DFT results

amorphous In-Ga-Zn-O (In:Ga:Zn = 1:3:2), O atom (neighbours Zn at 1.95 Å (which has 4 O), Zn at 2.02 Å (3 O), In at 2.08 Å (6 O), Zn at 2.09 Å (5 O); 2.64 Å from the defect) at an O vacancy holding two H (charge 0; as two H on metals; the missing O was bonded to 1 Ga and 3 Zn; nearest metals Ga at 1.8 Å, Zn at 2.0 Å, Zn at 2.2 Å, Zn at 2.2 Å and Ga at 3.0 Å) by DFT-r2SCAN (remark: not checked against measurements; a learned potential made the glass; with the core hole its sign may differ) → initial-state O 1s binding-energy shift (relative to its element's mean in the defect-free film) -0.09 eV, initial-state O 1s binding-energy shift (relative to the same atom without the defect) 0.63 eV
Y-substituted wurtzite AlN (41.7% cation-site substitution), stress-free, one quasi-random Al28Y20N48 cell, uniform polarization reversal through the layered hexagonal structure by DFT-r2SCAN (remark: the same calculation in r2SCAN+rVV10 missed its lab check; real films switch at far lower fields) → intrinsic coercive field from the path's steepest slope (forward) 16.6 MV/cm, intrinsic coercive field from the path's steepest slope (backward) 20.2 MV/cm